With HISS, we obtain for a Si dangling bond (backed by two O and one Si) near the interface of SiO2 on Si(111) (1.4 Å into the amorphous SiO2 from interface 1, total charge 0, reaction: Si• + H2 → Si-H + H) (remark: one path at one site in one model; the released atom ends up bonded, not free; an end point may not be fully relaxed; more than one step, with one saddle converged; the same calculation in HSE06 missed its lab check) a forward reaction barrier of 0.64 eV.

With HISS, we obtain for a regular C-C bond near the interface of SiO2 on the polar faces of 4H-SiC (model 4) (1.1 Å into the 4H-SiC from interface 1, the Si face, (0001), of 4H-SiC against SiO2, total charge +1, reaction: among the atoms of C-H-C, a step that breaks C-H and forms C-C and O-H) (remark: one path at one site in one model; a more direct path may be much lower; not checked against measurements) a forward reaction barrier of 1.62 eV.

Calculations on a regular Si-O bond near the interface of amorphous SiO2 on amorphous InGaZnO4 (model 2) (2.1 Å into the amorphous SiO2 from interface 1, total charge 0, reaction: Si-O + NH3 → Si-NH2 + H-O) with HISS (remark: one path at one site in one model; may include a change elsewhere in the stack; not checked against measurements) yield a forward reaction barrier of 1.96 eV, an ETS − EFS of 1.28 eV and a reaction energy (negative = exothermic) of 0.68 eV.

With r²SCAN+rVV10, we obtain for a dangling bond on an As atom bonded to one Al, one Ga and one In, near the interface of Al2O3 with As-terminated In0.5Ga0.5As(001) (1.0 Å into the In0.5Ga0.5As from interface 2, the lower As-terminated (001) face of In0.5Ga0.5As against Al2O3, total charge 0, reaction: As-H + H2O → As-OH + H2) (remark: one path at one site in one model; an end point may not be fully relaxed; more than one step, with one saddle converged; the path dips below its start; not checked against measurements) a forward reaction barrier of 1.12 eV.

With DFT-r2SCAN, we obtain for an O vacancy near the interface of SiO2 on Si-strained Si0.75Ge0.25(001) (5.7 Å into the amorphous SiO2 from interface 1, total charge 0, reaction: Si-Si + H2 → Si-H + H-Si) (remark: one path at one site in one model; not checked against measurements) a forward reaction barrier of 1.67 eV, an ETS − EFS of 3.39 eV and a reaction energy (negative = exothermic) of -1.72 eV.

Calculations on vacant O site near the boundary between non-crystalline Al2O3 and non-crystalline InGa3Zn2O8 (6.7 Å into the amorphous InGa3Zn2O8 from interface 2, total charge 0, reaction: the O vacancy + H2 → 2 H on its cations) with r²SCAN+rVV10 (remark: one path at one site in one model; not checked against measurements) yield a forward reaction barrier of 1.14 eV, an ETS − EFS of 0.83 eV and a reaction energy (negative = exothermic) of 0.31 eV.

With DFT-HSE06, we obtain for vacant O site near the boundary between non-crystalline Al2O3 and non-crystalline InGaZnO4 (2.0 Å into the amorphous Al2O3 from interface 2, total charge +2, reaction: H in the O vacancy + H on a nearby anion → the vacancy + H2) (remark: one path at one site in one model; may include a change elsewhere in the stack; the reactants have a lower arrangement; not checked against measurements) a forward reaction barrier of 0.30 eV and a reaction energy (negative = exothermic) of -0.45 eV.

Calculations on an unsaturated bond on a Si atom bonded to three C atoms, close to the interface of Al2O3 on 4H-SiC(0001) (0.9 Å into the 4H-SiC from interface 1, the Si face, (0001), of 4H-SiC against Al2O3, total charge +1, reaction: Si-H + H on an anion → bare Si + H2) with DFT-r2SCAN (remark: one path at one site in one model; the H2 is bound to the site; a doubtful saddle; no saddle lies above both ends; the same calculation in HSE06 missed its lab check) yield a forward reaction barrier of 1.18 eV.